First-principles data

zinc-blende ZnS (F4̄3m); DFT (r2SCAN) (remark: doubtful: it includes the strain energy of another functional's geometry); relative energy E_rel vs. the P63mc (form 1) polymorph: -0.74 meV per atom
wurtzite SiC, initial structure: wurtzite; DFT (PBE); relative energy E_rel vs. the P63mc (form 1) polymorph: 3.29 meV per atom